Simulation summary

DD-r2SCAN gives the complex formed by a Si vacancy and H at an interstitial site in 4H-SiC (P6<sub>3</sub>mc, No. 186) (Si(h) site, total magnetization 1 μ_B (q = 0) and 2 μ_B (q = -1)) (remark: may be a broken-symmetry spin state; the spin is unsure) an offset ΔQ of the potential energy curve minima for charge states 0 and -1 of 0.71 amu^½ Å and a maximum atomic displacement between charge states 0 and -1 of 0.07 Å.